Calculated properties

compound	space group	system	method	strain perpendicular to the (0001) plane [%]
trigonal Sn₂GeSe₃	P3̄m1	-1.5% biaxial strain in the (0001) plane	DFT (PBE)	1.392